K2SrCu2Ge2Se6 (C2)
functional: r2SCAN
ΔHf: -0.91 eV/atom

Mn12In4B3 (Im-3m)
functional: r2SCAN
calculated bandgap: 0.00 eV

ZrS2 (zirconium disulfide) (Pnnm)
functional: HSEsol
volume: 21.9 Å^3/atom

Mg2AlSbO6 (R3)
functional: r2SCAN
ΔHf: -2.62 eV/atom

ordered CdTe0.5Se0.25S0.25 (I-42m)
functional: HSE06
calculated bandgap: 1.38 eV

Mo10Ru15Ir14Zn21 (C2/m)
functional: r2SCAN
ΔHf: -0.18 eV/atom

Rh2Au2Hg2Cd3 (Cmmm)
functional: r2SCAN
magnetization M: 0.00 μB per atom

Al3MoO6 (01-15) (R32)
functional: r2SCAN+U
surface formation energy: 1.99 J/m^2